{"formula": "YHBrI", "sg": "R3m", "xc": "r2SCAN+D3(BJ)", "mean electron effective mass [m_e]": 1.04}
{"formula": "rhodium(III) bromide", "sg": "C2/m", "case": "two-dimensional (2D) nanosheet, number of layers: 4", "xc": "r2SCAN+D3(BJ)", "mean electron effective mass [m_e]": 1.95}
{"formula": "MgZn3Ge2Si2O12", "sg": "P1", "xc": "PBEsol", "mean electron effective mass [m_e]": 0.36}
{"formula": "SrMg5Se6", "sg": "C2/m", "xc": "HSE06", "mean electron effective mass [m_e]": 0.37}
{"formula": "Fr3KCl4", "sg": "Cmmm", "xc": "PBEsol", "mean electron effective mass [m_e]": 0.37}
{"formula": "Hf2ZrSn2S10", "sg": "Cm", "case": "two-dimensional (2D) nanosheet, number of layers: 2", "xc": "HSE06+D3(BJ)", "mean electron effective mass [m_e]": 0.47}
{"formula": "InGaSe2", "sg": "Pmma", "case": "two-dimensional (2D) nanosheet, number of layers: 2", "xc": "LDA", "mean electron effective mass [m_e]": 0.14}
{"formula": "Ag2TeI4", "sg": "I4/m", "xc": "HSEsol", "mean electron effective mass [m_e]": 0.62}
{"formula": "InGaSTe", "sg": "R3m", "xc": "HISS", "mean electron effective mass [m_e]": 0.17}
{"formula": "RhAsP", "sg": "P21/c", "xc": "LAK", "mean electron effective mass [m_e]": 1.88}
{"formula": "Hf2Zr2SnS10", "sg": "C2/m", "case": "two-dimensional (2D) nanosheet, number of layers: 2", "xc": "r2SCAN+D3(BJ)", "mean electron effective mass [m_e]": 0.46}
{"formula": "CaHgI2", "sg": "R-3m", "xc": "PBEsol", "remark": "doubtful: it relaxed to a cell whose proportions differ from the given one's by over 8%", "mean electron effective mass [m_e]": 0.85}
{"formula": "SiBiTe3", "sg": "P-31m", "xc": "BEEF-vdW", "mean electron effective mass [m_e]": 0.15}
{"formula": "Sr2WO5", "sg": "C2", "xc": "PBEsol", "mean electron effective mass [m_e]": 2.71}
{"formula": "Sr2MgS3", "sg": "P-3m1", "xc": "PBEsol", "mean electron effective mass [m_e]": 0.42}
{"formula": "Hf2ZrS5Te", "sg": "P1", "xc": "r2SCAN+D3(BJ)", "remark": "doubtful", "mean electron effective mass [m_e]": 0.61}